Calculated properties

With LAK on r²SCAN geometries, we obtain for an O vacancy holding one H (charge 0; as H on metal; the missing O was bonded to 2 Ga and 1 Zn; nearest metals Ga at 1.7 Å, Ga at 1.8 Å, Zn at 3.1 Å, Zn at 3.4 Å and In at 3.8 Å) in a-InGaZnO4 (low density, 5.24 g/cc) (remark: not checked against measurements; a learned potential made the glass; this form is never the stable one in HSE06) an rms width of the whole ESR spectrum from In, Ga and H hyperfine coupling of 115.4 mT, an rms EPR linewidth ΔB_rms (whole pattern, In, Ga and H hyperfine structure, top-contributing nucleus left out) of 79.7 mT and a spin-density participation ratio normalised to a cell of about 170 atoms of 0.039.